First-principles data

At the r2SCAN+U+rVV10 level, FeTl3Cl6 in Cmc21, No. 36 shows a field gradient Vzz (Fe) of 1.82 ×10²¹ V/m² and a field gradient's asymmetry (Fe) of 0.91.

At the DFT (r2SCAN) level, K2Cd2IrO6 in C2/m shows an energy above hull of 35 meV/atom, a cohesive energy of 3.79 eV/atom, a density of 5.75 g/cm³ and a formation energy with spin-orbit coupling of -1.249 eV/atom.

According to DFT (r2SCAN), Sc6C2ON2 in C2/m, No. 12 has an interband ε2 (3 eV) of 6.5 and an interband ε2 (5 eV) of 7.9.

According to DFT (r2SCAN), NbNi3Pd2 in Cmmm has a field gradient Vzz (Nb) of -0.90 ×10²¹ V/m², a field gradient's asymmetry (Nb) of 0.62, a quadrupole coupling size (Nb) of 6.96 MHz, a highest NQR line (Nb) of 1.12 MHz, a field gradient Vzz (Pd) of -5.00 ×10²¹ V/m² and a field gradient's asymmetry (Pd) of 0.09.

At the r2SCAN+U level, FeZnSi2O6 in C2/c, No. 15 shows a bulk modulus of 96 GPa.

At the r2SCAN+rVV10 level, In3SI7 in P3m1 shows an energy of formation of -0.6 eV/atom.

According to DFT (r2SCAN), InCdLiCl6 in P-31c, No. 163 has an energy above hull of 27 meV/atom, a cohesive energy of 2.94 eV/atom and a density of 3.59 g/cm³.

According to DFT (r2SCAN), Ni6RhPt in P4/mmm has a mean interband ε2 from 800 to 2500 nm of 37.

At the DFT (r2SCAN) level, Sc3Pt2Au in P4/mmm shows an energy of formation of -1.2 eV/atom.

At the DFT (r2SCAN) level, Au7Ca3Ge4 in C2/m, No. 12 shows a volume of 20 Å³/atom.

At the DFT (r2SCAN) level, ScYGeSe in R3m, No. 160 shows a computed band gap of 0.0 eV.

At the hybrid DFT (HSE06) level, UTb2Cs3S6 in C2/m, No. 12 (remark: 4f levels left out) shows a computed band gap of 0.8 eV.

According to DFT (r2SCAN), Pb4O(PO4)2 in P21/c has an elastic constant (C44) of 21.0 GPa, an elastic constant (C55) of 12.9 GPa, an elastic constant (C66) of 28.8 GPa, an elastic constant (C15) of -0.8 GPa, an elastic constant (C25) of 1.0 GPa and an elastic constant (C35) of 2.0 GPa.

At the DFT (r2SCAN) level, Y2BaGeN4 in Cmcm, No. 63 shows an energy above hull of 64 meV/atom, a cohesive energy of 5.42 eV/atom and a density of 5.95 g/cm³.

According to DFT (r2SCAN), TaSrF7 in P21/m, No. 11 has an elastic constant (C11) of 86.4 GPa, an elastic constant (C12) of 39.7 GPa, an elastic constant (C13) of 34.2 GPa, an elastic constant (C22) of 107 GPa, an elastic constant (C23) of 44.2 GPa and an elastic constant (C33) of 106 GPa.

At the DFT (r2SCAN) level, TiRhLaO6 in C2, No. 5 shows an energy of formation of -2.5 eV/atom.